{"formula": "wurtzite GaN", "case": "Mn atom occupying a Ga lattice site neighboring a missing N atom, charge +1, spin 2, about Cs symmetry, nucleus: N with 1 Mn at 1.93 Å and 3 Ga at 1.98 Å, 1.93 Å from the atom with the most spin", "xc": "DD-PBE0 on HSE06 geometries", "a_iso(¹⁴N) [MHz]": -2.84, "¹⁴N dipolar HFCC A_dip (A∥ = A_iso + 2A_dip) [MHz]": -1.61, "quadrupolar coupling constant CQ for nitrogen-14 [MHz]": 1.09, "spin-up minus spin-down electron count in the atom's Voronoi cell [electrons]": -0.064}
{"formula": "c-BN", "case": "B antisite on the N site, charge +1, spin 1/2, about Cs symmetry, nucleus: N with 4 B at 1.55 to 1.57 Å, 2.54 Å from the atom with the most spin, mean of 2 alike", "xc": "DD-PBE0 on HSE06 geometries", "remark": "the ground state is unsure", "a_iso(¹⁴N) [MHz]": 6.94, "¹⁴N dipolar HFCC A_dip (A∥ = A_iso + 2A_dip) [MHz]": 2.50, "quadrupolar coupling constant CQ for nitrogen-14 [MHz]": 0.23, "spin-up minus spin-down electron count in the atom's Voronoi cell [electrons]": 0.039}
{"formula": "2H-AlN", "case": "Na atom occupying an Al lattice site, charge +1, spin 3/2, about C3v symmetry, nucleus: N with 3 Al at 1.88 to 1.91 Å and 1 Na at 2.19 Å, with the most spin, mean of 3 alike", "xc": "DD-PBE0 on HSE06 geometries", "a_iso(¹⁴N) [MHz]": 6.09, "¹⁴N dipolar HFCC A_dip (A∥ = A_iso + 2A_dip) [MHz]": 11.4, "quadrupolar coupling constant CQ for nitrogen-14 [MHz]": 5.11, "spin-up minus spin-down electron count in the atom's Voronoi cell [electrons]": 0.724}
{"formula": "beta-Si3N4", "sg": "P63/m", "case": "Pd on Si's site, charge -1, spin 3/2, about Cs symmetry, nucleus: N with 3 Si at 1.75 Å, 2.94 Å from the atom with the most spin", "xc": "HSE", "remark": "the ground state is unsure", "a_iso(¹⁴N) [MHz]": 2.06, "¹⁴N dipolar HFCC A_dip (A∥ = A_iso + 2A_dip) [MHz]": 0.78, "quadrupolar coupling constant CQ for nitrogen-14 [MHz]": -2.15, "η": 0.05, "spin-up minus spin-down electron count in the atom's Voronoi cell [electrons]": 0.039, "s-orbital spin population in the atom's PAW sphere [electrons]": 0.002}